the reaction Rh(CH2CHCHCH2)(Cp)* → Rh(CH2CHCHCH2)* + (Cp)* on Rh(211) precovered with 1.7 (Cp) per nm², 1.78 nm² cell / harmonic transition-state theory on r2SCAN+rVV10//rev-vdW-DF2 (remark: the same calculation in rev-vdW-DF2 missed its lab check on clean surfaces' barriers; the layer rearranges into a higher form than its reference, and a lower one may exist; the search may have missed a lower arrangement of the layer; the slab's lower magnetic state isn't used; may be too fast, as any rise to the separated fragments isn't counted) / log10 of the forward rate constant in s⁻¹ (200 °C): 11.0 / log10 of the forward rate constant in s⁻¹ (300 °C): 11.4 / log10 of the forward rate constant in s⁻¹ (400 °C): 11.7 / log10 of the reaction probability per collision from the gas (300 °C, if the layer doesn't block it): 0.0
elementary step CH₃OH* + O* ⟶ CH₃O* + OH* on O-precovered Ru(0001) at 5.9 O per nm², 1.02 nm² cell / harmonic transition-state theory on optB88-vdW//rev-vdW-DF2 (remark: the same calculation in rev-vdW-DF2 missed its lab check on clean surfaces' barriers) / log10 of the forward rate constant in s⁻¹ (200 °C, per site at unit coverages): 10.0 / log10 of the forward rate constant in s⁻¹ (300 °C, per site at unit coverages): 10.5 / log10 of the forward rate constant in s⁻¹ (400 °C, per site at unit coverages): 10.8 / log10 of the backward rate constant in s⁻¹ (300 °C, per site at unit coverages): 12.7
surface step Al(CH₃)₂* + RuCl₂(CO)₃* → Al(CH₃)₂Cl* + RuCl(CO)₃* on the Al/Ru-terminated (110) face of RuAl / harmonic transition-state theory on optB88-vdW//rev-vdW-DF2 (remark: the same calculation in rev-vdW-DF2 missed its lab check on barriers; the saddle is only one stage's, and another may be higher; the barrier may be too low, as DFT didn't follow the whole path; the barrier may be far too high, as the path may not begin at the reactant's lowest pose; DFT didn't follow the whole path) / log10 of the forward rate constant in s⁻¹ (200 °C, per site at unit coverages): -12.3 / log10 of the forward rate constant in s⁻¹ (300 °C, per site at unit coverages): -8.2 / log10 of the forward rate constant in s⁻¹ (400 °C, per site at unit coverages): -5.3 / log10 of the backward rate constant in s⁻¹ (300 °C, per site at unit coverages): -13.0
elementary step MoOCl₃* → MoOCl₂* + Cl* on NH-covered Mo(110) with 10.7 preadsorbed NH per nm², 1.12 nm² cell / harmonic transition-state theory on rev-vdW-DF2 (remark: this method missed its lab check on clean surfaces' barriers; the layer rearranges into a higher form than its reference, and a lower one may exist; it may split as it lands; may be too fast, as any rise to the separated fragments isn't counted) / log10 of the forward rate constant in s⁻¹ (200 °C): 9.0 / log10 of the forward rate constant in s⁻¹ (300 °C): 9.6 / log10 of the forward rate constant in s⁻¹ (400 °C): 10.0
the reaction CHCHCCHCC* → CCHCC* + C2H2* on Ir(100) / harmonic transition-state theory on rev-vdW-DF2 (remark: this method missed its lab check on barriers) / log10 of the forward rate constant in s⁻¹ (200 °C): -0.1 / log10 of the forward rate constant in s⁻¹ (300 °C): 2.2 / log10 of the forward rate constant in s⁻¹ (400 °C): 3.9 / log10 of the backward rate constant in s⁻¹ (300 °C, per site at unit coverages): 2.1
reaction Al(C2H5)2(EtCp)* → Al(C2H5)(EtCp)* + C2H5* on Al/Co-terminated CoAl(110) / harmonic transition-state theory on optB88-vdW//rev-vdW-DF2 (remark: the same calculation in rev-vdW-DF2 missed its lab check on barriers; an adsorbate's ring lies on the surface, and has nearly left its metal) / log10 of the forward rate constant in s⁻¹ (200 °C): 12.2 / log10 of the forward rate constant in s⁻¹ (300 °C): 12.3 / log10 of the forward rate constant in s⁻¹ (400 °C): 12.3
decomposition of Mo(CO)₆* to Mo(CO)₅* + CO* on t-MoSi₂(112) with Si termination and a precoverage of 4.8 I/nm², 1.65 nm² cell / harmonic transition-state theory on rev-vdW-DF2 (remark: this method missed its lab check on clean surfaces' barriers; may be too fast, as any rise to the separated fragments isn't counted) / log10 of the forward rate constant in s⁻¹ (200 °C): -1.6 / log10 of the forward rate constant in s⁻¹ (300 °C): 0.8 / log10 of the forward rate constant in s⁻¹ (400 °C): 2.5 / log10 of the reaction probability per collision from the gas (300 °C, if the layer doesn't block it): -13.1
the reaction Al(CH3)2Cl* → Al(CH3)2* + Cl* on Al/Ni-terminated NiAl(110) precovered with 3.0 (EtCp) per nm², 1.64 nm² cell / harmonic transition-state theory on rev-vdW-DF2 (remark: this method missed its lab check on clean surfaces' barriers; it may split as it lands; getting through the layer probably has a higher barrier; may be too fast, as any rise to the separated fragments isn't counted) / log10 of the forward rate constant in s⁻¹ (200 °C): -0.9 / log10 of the forward rate constant in s⁻¹ (300 °C): 1.2 / log10 of the forward rate constant in s⁻¹ (400 °C): 2.8
splitting of surface-bound NbI₅ into adsorbed NbI₄ and one iodine adatom on the silicon-terminated (101̄2) face of NbSi₂ precovered with 9.8 hydrogen atoms per square nanometer, 1.53 nm² cell / harmonic transition-state theory on optB88-vdW//rev-vdW-DF2 (remark: the same calculation in rev-vdW-DF2 missed its lab check on clean surfaces' barriers; the surface itself rearranges; the layer rearranges into a higher form than its reference, and a lower one may exist; may be too fast, as any rise to the separated fragments isn't counted) / log10 of the forward rate constant in s⁻¹ (200 °C): 10.5 / log10 of the forward rate constant in s⁻¹ (300 °C): 10.9 / log10 of the forward rate constant in s⁻¹ (400 °C): 11.1
surface reaction HfBr₄_ads → HfBr₃_ads + Br_ads on HfN(100), Hf/N termination / harmonic transition-state theory on optB88-vdW//rev-vdW-DF2 (remark: the same calculation in rev-vdW-DF2 missed its lab check on barriers) / log10 of the forward rate constant in s⁻¹ (200 °C): 3.0 / log10 of the forward rate constant in s⁻¹ (300 °C): 4.7 / log10 of the forward rate constant in s⁻¹ (400 °C): 5.9 / log10 of the backward rate constant in s⁻¹ (300 °C, per site at unit coverages): 9.3 / log10 of the reaction probability per collision from the gas (300 °C): 0.0
the reaction ZrCp2Cl2* + AlI2* → ZrCp2Cl* + AlClI2* on Al-terminated D023-ZrAl3(110) / harmonic transition-state theory on optB88-vdW//rev-vdW-DF2 (remark: the same calculation in rev-vdW-DF2 missed its lab check on barriers; a lower minimum lies just before the saddle) / log10 of the forward rate constant in s⁻¹ (200 °C, per site at unit coverages): 13.0 / log10 of the forward rate constant in s⁻¹ (300 °C, per site at unit coverages): 13.0 / log10 of the forward rate constant in s⁻¹ (400 °C, per site at unit coverages): 12.8
surface reaction SiCl₃CH₂CHCH₂_ads → SiCl₂CH₂CHCH₂_ads + Cl_ads on CoSi₂(110), Co/Si termination / harmonic transition-state theory on r2SCAN+rVV10//rev-vdW-DF2 (remark: the same calculation in rev-vdW-DF2 missed its lab check on barriers) / log10 of the forward rate constant in s⁻¹ (200 °C): 5.7 / log10 of the forward rate constant in s⁻¹ (300 °C): 6.8 / log10 of the forward rate constant in s⁻¹ (400 °C): 7.6 / log10 of the backward rate constant in s⁻¹ (300 °C, per site at unit coverages): -2.6 / log10 of the reaction probability per collision from the gas (300 °C): 0.0
reaction Al(CH3CH(CH2)CH3)(Cp)* → Al(CH3CH(CH2)CH3)* + (Cp)* on Al/Cu-terminated θ-CuAl2(101) / harmonic transition-state theory on optB88-vdW//rev-vdW-DF2 (remark: the same calculation in rev-vdW-DF2 missed its lab check on barriers) / log10 of the forward rate constant in s⁻¹ (200 °C): 9.7 / log10 of the forward rate constant in s⁻¹ (300 °C): 10.2 / log10 of the forward rate constant in s⁻¹ (400 °C): 10.6 / log10 of the backward rate constant in s⁻¹ (300 °C, per site at unit coverages): 9.9
surface step SiH₃CH₃(ads) → CH₃(ads) + SiH₃(ads) on Co/Si-terminated CoSi(100) with a preadsorbed iPr-amd coverage of 1.3 nm⁻², 1.56 nm² cell, iPr-amd: N,N'-diisopropylacetamidinate / harmonic transition-state theory on rev-vdW-DF2 (remark: this method missed its lab check on clean surfaces' barriers; it may split as it lands; the barrier may be too high, as the path starts above the reactants' lowest state) / log10 of the forward rate constant in s⁻¹ (200 °C): 1.9 / log10 of the forward rate constant in s⁻¹ (300 °C): 3.7 / log10 of the forward rate constant in s⁻¹ (400 °C): 4.9
reaction Ni(tmeda)Cl2* → Ni(CH3N(CH2)CH2CH2N(CH3)CH3)Cl2* + H* on Al-terminated Ni2Al3(10-11), tmeda: tetramethylethylenediamine / harmonic transition-state theory on rev-vdW-DF2 (remark: this method missed its lab check on barriers; it probably has a faster way to split) / log10 of the forward rate constant in s⁻¹ (200 °C): 0.2 / log10 of the forward rate constant in s⁻¹ (300 °C): 2.4 / log10 of the forward rate constant in s⁻¹ (400 °C): 3.9 / log10 of the backward rate constant in s⁻¹ (300 °C, per site at unit coverages): -1.0 / log10 of the reaction probability per collision from the gas (300 °C): 0.0
SiH₂I₂(ads) → SiHI₂(ads) + H(ads) on C54 TiSi₂(111) (Si termination, CH₃ precoverage 10.3 nm⁻²), 1.36 nm² cell / harmonic transition-state theory on RPBE//rev-vdW-DF2 (remark: the surface itself rearranges; the layer rearranges into a lower form than its reference; the layer has a lower arrangement that the search missed; counts from the reactant's rearranged layer; may include a further rebuilding of the surface; the barrier may be too low, as DFT didn't follow the whole path; the reactant is unbound in this method, so this means little) / log10 of the forward rate constant in s⁻¹ (200 °C): -7.1 / log10 of the forward rate constant in s⁻¹ (300 °C): -3.7 / log10 of the forward rate constant in s⁻¹ (400 °C): -1.3